Simulation summary

Task: estimate the r²SCAN result for N(Ge)–H(i) in α-germanium (global-minimum configuration found for each charge state).
Answer: lowest principal value of the force dipole tensor at defect charge q = 0 (positive when it dilates the crystal) -10.4 eV, intermediate principal elastic dipole component, charge 0 (sign convention: positive = expansive) -10.4 eV and largest principal value of the elastic dipole tensor in charge state 0 (positive for lattice expansion) 7.3 eV

Task: estimate the PBE0-D3(BJ)//ωB97X-D3(BJ) result for the gas-phase protolysis SiH3N(CH3)2 + N2H4 → SiH2(N(CH3)2)(NHNH2) + H2 (remark: the same calculation in ωB97M-V missed its lab check on activation energies).
Answer: singlet TS enthalpy relative to isolated reactants (T = 298 K) 116.0 kJ/mol

Task: estimate the ωB97M-V//ωB97X-D3(BJ) result for the electron-induced heterolytic cleavage TiOI2 → TiI2⁺ + O⁻ in the gas phase (remark: not checked against measurements; unsure, as CCSD(T) disagrees).
Answer: thermodynamic threshold (T = 0 K) 12.72 eV

Task: estimate the PBE0-D3(BJ) on r²SCAN+rVV10 geometries result for one Xe atom in amorphous fluorinated silicon oxide (SiOF) with 7 at.% fluorine (simulation cell Si36F8O68) (most favorable site in one cell, center to nearest glass atom 3.01 Å before insertion, shortest contact after insertion 3.14 Å for Xe–F) (remark: not checked against measurements; the glass is a bond-switching model).
Answer: gas insertion energy E_ins (w.r.t. the free gas, negative for binding) -0.29 eV